Computed values

a free-standing HfO2 slab (parent phase: non-polar orthorhombic Pbcn, orientation: (010), cation layers: 5) (Miller indices referred to a 4.9 × 5.7 × 5.2 Å cell, clean surface) was studied in r²SCAN+rVV10 (remark: the same calculation in HSE06 missed its lab check; the k-mesh can miss a band edge), where its ionisation energy (from the bulk band edge, mean of both faces) equals 7.83 eV. a freestanding ZrO2 membrane with (001) faces and 6 cation layers, derived from the monoclinic P21/c polymorph (after adsorption of 4 H2O per 27 Å² on each of the two surfaces) was studied in one-shot HSE06 on r²SCAN+rVV10 orbitals and geometries (remark: not checked against measurements; some molecules are loosely bound and turn easily; sensitive to the arrangement of H; the k-mesh can miss a band edge), where its ionisation energy (mean of both faces) equals 7.63 eV, its electron affinity (mean of both faces) equals 2.21 eV and its calculated band gap (counting any surface states) equals 5.42 eV. Within one-shot HSE06 on r²SCAN+rVV10 orbitals and geometries, a free-standing Hf0.5Zr0.5O2 slab (parent phase: non-polar orthorhombic Pbcn, orientation: (101), cation layers: 5) (bare slab with cations ordered in alternating Hf and Zr planes, Miller indices for a 4.9 × 5.7 × 5.2 Å cell) (remark: not checked against measurements; it may have no barrier to the lower form; only metastable; the k-mesh can miss a band edge) is found to have an ionisation energy (face with the higher vacuum level) of 7.43 eV, an ionisation energy (face with the lower vacuum level) of 7.06 eV, an electron affinity (face with the higher vacuum level) of 2.02 eV, an electron affinity (face with the lower vacuum level) of 1.65 eV and a calculated band gap (counting any surface states) of 5.41 eV.